{"formula": "B5 Ga1 N3 P3", "sg": "No. 156", "xc": "LDA", "volume [Å3/atom]": 10.7}